We ran DFT-LDA on monoclinic ordered TiReS<sub>3.5</sub>Te<sub>0.5</sub> [Pm, no. 6] and found that its cell volume per atom is 18 Å³ per atom. When tetragonal BaNa<sub>2</sub>SiSe<sub>4</sub> [I-42m, no. 121] is calculated with GGA-PBEsol, the E<sub>form</sub> is -1.2 eV per atom. When tetragonal ordered ReCoPdGa<sub>0.5</sub>Al<sub>0.5</sub> [P-4m2, no. 115] is calculated with GGA-PBEsol, the E<sub>form</sub> is 0.0 eV per atom. When monoclinic PNO<sub>2</sub>H<sub>6</sub> [C2/m, no. 12] is calculated with rev-vdW-DF2, the calculated density is 1.595 g/cm^3, the mean nearest-neighbor separation is 1.372 Å, the b-axis lattice constant is 5.303 Å, the unit-cell parameter c is 4.416 Å and the angle β between the conventional lattice vectors a and c is 100.9 °. When PNO2H6 (Cmme) is measured, the density is 1.634 g/cm³ (298 K). When trigonal Co<sub>2</sub>Cr<sub>4</sub>CAs [P-3m1, no. 164] is calculated with r²SCAN, the electronic density of states near the Fermi level (within about 0.2 eV) is 1.037 states/eV per atom, the G<sub>VRH</sub> is 69.46 GPa, the VRH-averaged elastic modulus E is 189.2 GPa, the C<sub>11</sub> is 291.5 GPa, the C<sub>12</sub> is 200.6 GPa and the C<sub>13</sub> is 166.9 GPa. When rhombohedral ordered MgS<sub>0.2</sub>Se<sub>0.2</sub>Te<sub>0.6</sub> [R3m, no. 160] is calculated with HSE, the computed band gap E<sub>g</sub> is 2.5 eV. We ran PET-OMAD-S (machine-learned potential) on monoclinic InCsSe<sub>3</sub> [Cc, no. 9] (remark: without LO-TO splitting) and found that its highest-frequency Γ mode without LO–TO splitting is 268 cm⁻¹. We ran PBEsol+D3 on tetragonal bromine [I4/mmm, no. 139] (remark: doubtful: it includes the strain energy of another functional's geometry) and found that its relative energy vs. the Cmce polymorph is 55.75 meV per atom. We ran GGA-PBEsol on tetragonal PbAu<sub>4</sub> [I4/m, no. 87] and found that its C<sub>33</sub> is 133.9 GPa, its C<sub>44</sub> is 55.68 GPa, its Poisson's ratio from the Hill-averaged bulk and shear moduli is 0.411, its longitudinal acoustic velocity (polycrystalline average) is 2.940 km/s, its S-wave velocity of the polycrystalline material is 1.141 km/s and its Debye temperature from elastic wave velocities is 143.3 K. When NiGe [P213] (+2% uniaxial strain along [111]) is calculated with GGA-PBEsol, the strain energy is 1.971 meV per atom and the tension-positive uniaxial stress is 2.362 GPa. We ran r²SCAN on Pt3Al [Pm-3m] (+0.8% biaxial strain in the (110) plane) and found that its calculated density is 17.10 g/cm^3, its mean nearest-neighbor separation is 2.733 Å, its shortest Pt–X distance (X in the first shell) is 2.733 Å, its longest Pt bond length in the first coordination shell is 2.773 Å and its strain component in the direction normal to (110) is -0.655 %. In experiments on unstrained Pt3Al (phase not stated), the density is 17.453 g/cm³ (X-ray). We ran GGA-PBEsol on orthorhombic PdBaP<sub>2</sub> [Cmcm, no. 63] and found that its computed band gap E<sub>g</sub> is 0.0 eV. We ran CHGNet 0.3.0 (machine-learned potential) on CaIrO3 [P6322] (+0.5% biaxial strain in the (0001) plane) and found that its strain energy is 0.217 meV per atom and its average in-plane normal stress (+ tensile, − compressive) is 0.390 GPa. We ran DFT-LDA on triclinic C<sub>17</sub>H<sub>15</sub>PO<sub>4</sub> [P1, no. 1] (remark: doubtful) and found that its average electron effective mass is 3.49 m₀. We ran r2SCAN+rVV10 on cubic PbSr<sub>3</sub>O<sub>4</sub> [Pm-3m, no. 221] and found that its orientationally averaged effective hole mass (harmonic average) is 0.181 m₀. We ran PBEsol+SOC on trigonal Al<sub>4</sub>NiCo<sub>3</sub> [P3m1, no. 156] and found that its net spin moment is 0.5 Bohr magnetons per atom.